compound, system, functional, shortest V-O distance (center to ligand) [Å], longest V-O distance (center to ligand) [Å], smallest O-V-O angle [degrees], largest O-V-O angle [degrees]
gaseous VO(OEt)3, name: triethoxooxovanadium, ωB97X-D3(BJ), 1.561, 1.759, 108, 111